Al in Fm-3m, randomly placed Cu atoms on Al sites, 25.0 per 100 lattice sites / DFT-PBEsol / root-mean-square displacement of the atoms from their lattice sites 0.12 Å / largest principal strain against the perfect crystal at equal volume (in any cell, uncertain by up to 2 points) 0.6 %
Ta in Im-3m, random substitution of tantalum by palladium, concentration of 12.0 per 100 host sites / DFT-PBEsol / root-mean-square displacement of the atoms from their lattice sites 0.05 Å / largest principal strain against the perfect crystal at equal volume (in any cell, uncertain by up to 2 points) 0.6 %
Al3Sc in Pm-3m, random substitution of scandium by zirconium, concentration 23% on the scandium sublattice, 5.8 per 100 sites overall / DFT-PBEsol / root-mean-square displacement of the atoms from their lattice sites 0.01 Å / largest principal strain against the perfect crystal at equal volume (in any cell, uncertain by up to 2 points) 0.1 %
Rh in Fm-3m, random substitution of rhodium by indium, concentration of 12.0 per 100 host sites / DFT-PBEsol / root-mean-square displacement of the atoms from their lattice sites 0.08 Å / largest principal strain against the perfect crystal at equal volume (in any cell, uncertain by up to 2 points) 0.2 %